First-principles data

r2SCAN predicts that a copper dopant on a boron site in zinc-blende BP (space group F-43m, cubic) (charge state -2) has an on-site IFC of Cu (isotropic) of 16.7 eV/Å².